crystal; system; theory; remark; Arrhenius activation energy of the reaction from the adsorbed state (250 °C) [eV]; log10 of the prefactor of the reaction from the adsorbed state in s⁻¹ (250 °C); log10 of the rate constant of the reaction from the adsorbed state in s⁻¹ (250 °C); log10 of the reverse rate constant in s⁻¹ (250 °C); log10 of the reaction probability per collision (250 °C)
SiOCH, modeled as methylated amorphous SiO2 with 2.8 Si-CH3 and 1.4 OH per nm²; reaction OH* + BuPO3H2 → O2P(OH)Bu* + H2O (BuPO3H2 = butylphosphonic acid), 1.45 nm² cell, gas at 10 Pa; transition-state theory on r2SCAN+rVV10; "this method missed its lab check on sticking probabilities; one patch of a glass that a learned potential made; the slab may have a lower form"; 0.79; 11.7; 4.1; 7.9; -3.8